- Ca3N3Ni4Si4 (I4/mmm): DFT (LDA) density of states within about 0.4 eV of the Fermi level 0.276 states/eV per atom
- ordered Mg0.8Zn0.2Se (R3m): DFT-HSE06 lattice constant a 4.166 Å, lattice constant c 51.13 Å, density 3.614 g/cm³, mean distance to the nearest neighbour 2.539 Å, shortest distance between two atoms 2.468 Å